Crystal & Case & Functional & Remark & Result \\
\hline
gas-phase reaction GeF2 → GeF + F & - & ωB97M(2)//PBE0-D3(BJ) & - & DH_298 (bond dissociation enthalpy) 551.2 kJ/mol \\
gas-phase reaction Ru(nacnac)2 → Ru(nacnac) + nacnac & nacnac: N,N'-dimethyl-2,4-pentanediiminato & PBE0-D3(BJ) & not checked against measurements; a ground state's spin is unsure & DH_298 (bond dissociation enthalpy) 416.7 kJ/mol; reaction entropy ΔS_r (298 K, 1 bar) 243 J/(mol K) \\
gas-phase reaction SnH2(NMe2)2 → SnH(NMe2)2 + H & - & r²SCAN-D4//PBE0-D3(BJ) & - & DH_298 (bond dissociation enthalpy) 264.7 kJ/mol \\
the gas-phase reaction Ti(NMe2)3(NEt2) → Ti(NMe2)2(NEt2) + NMe2 & - & ωB97M-V//PBE0-D3(BJ) & not checked against measurements; unsure, as CCSD(T) disagrees & DH_298 (bond dissociation enthalpy) 317.1 kJ/mol; ΔG (298 K, 1 bar) 261 kJ/mol; ΔG (500 K, 1 bar) 222 kJ/mol; ΔG (700 K, 1 bar) 183 kJ/mol \\
gas-phase reaction WOF4(PMe3) → WOF4 + PMe3 & - & CCSD(T)//PBE0-D3(BJ) & - & DH_298 (bond dissociation enthalpy) 95.0 kJ/mol \\
gas-phase reaction SiF(NMe2)3 → Si(NMe2)3 + F & - & PBE0-D3(BJ) & - & DH_298 (bond dissociation enthalpy) 653.4 kJ/mol; reaction entropy ΔS_r (298 K, 1 bar) 152 J/(mol K) \\
gas-phase reaction Ru(CO)4(PH3) → Ru(CO)3(PH3) + CO & - & ωB97M(2)//PBE0-D3(BJ) & this method missed its lab check & DH_298 (bond dissociation enthalpy) 139.1 kJ/mol \\
gas-phase reaction Pt(CO)3(NMe3) → Pt(CO)2(NMe3) + CO & - & CCSD(T)//PBE0-D3(BJ) & not checked against measurements & DH_298 (bond dissociation enthalpy) 51.0 kJ/mol \\
gas-phase reaction TeH(SMe) → TeH + SMe & - & r²SCAN-D4//PBE0-D3(BJ) & not checked against measurements; spin-orbit coupling is treated only roughly & DH_298 (bond dissociation enthalpy) 197.6 kJ/mol \\
gas-phase reaction In(tfac) → In + tfac & tfac: trifluoroacetylacetonato & PBE0-D3(BJ) & not checked against measurements; spin-orbit coupling is treated only roughly & DH_298 (bond dissociation enthalpy) 380.4 kJ/mol; reaction entropy ΔS_r (298 K, 1 bar) 134 J/(mol K) \\
gas-phase reaction MnCp(CO)2(NH3) → MnCp(CO)2 + NH3 & - & PBE0-D3(BJ) & this method missed its lab check; a ground state's spin is unsure & DH_298 (bond dissociation enthalpy) 92.8 kJ/mol; reaction entropy ΔS_r (298 K, 1 bar) 174 J/(mol K) \\
the gas-phase reaction Cu(hfac)(thf) → Cu(hfac) + THF & hfac: hexafluoroacetylacetonato, thf: tetrahydrofuran & r²SCAN-D4//PBE0-D3(BJ) & this method missed its lab check & DH_298 (bond dissociation enthalpy) 116.2 kJ/mol \\